Cu impurity at the hcp Ru (11-24)[1-100] symmetric tilt GB, 1.55 solute atoms per nm² by PBEsol (remark: the same calculation in r2SCAN missed its lab check) -> segregation energy from its most stable site in bulk Ru (negative if bound) (most stable site) -0.58 eV